Computed values

Task: estimate the HSE result for MnCrSnO$_6$ [P4$_2$nm].
Answer: theoretical band gap 2.21 eV

Task: estimate the HSE result for C$_{19}$H$_{12}$O$_2$S [P$\bar{1}$].
Answer: theoretical band gap 1.98 eV